First-principles data

With DFT-r2SCAN, we obtain for Fe6InSb in P4/mmm, no. 123 (+1.2% (001) biaxial strain) a magnetic moment per atom of 2.02 Bohr magnetons per atom.